Simulation summary

crystal & system & theory & remark & result \\
\hline
clean Ru(0001) surface & surface Ru atom (bonded to 9 Ru, and to C of the adsorbate; level with the adsorbate-free surface's top heavy atom; one of 4 alike) beside reacted Pt(MeCp)Me3 (split into C2H6Pt (on Ru), C6H7 (on Ru) and CH3 (on Ru)), adsorbed at a surface density of 0.99 × 10¹⁴ per cm² & RPBE ΔSCF on r2SCAN+rVV10 geometries & its lab check passed, but had no case like this; other products may be lower & Ru 3d5/2 core-level binding energy (CLBE, Fermi-level reference, aligned to one measured peak) 279.73 eV; ΔBE(Ru 3d5/2) vs. the substrate peak -0.26 eV \\
clean (110) surface of RuAl & surface Ru atom (bonded to H, 6 Al and 4 Ru, and to Si of the adsorbate; 0.1 Å above the adsorbate-free surface's top heavy atom) beside reacted SiH2 (split into SiH (on Ru) and H (on Ru)), adsorbed at a surface density of 1.00 × 10¹⁴ per cm² & r2SCAN ΔSCF on r2SCAN+rVV10 geometries & its lab check passed, but had no case like this; its calibration, in a metal, may not carry over; other products may be lower & Ru 3d5/2 core-level binding energy (CLBE, Fermi-level reference, aligned to one measured peak) 279.06 eV \\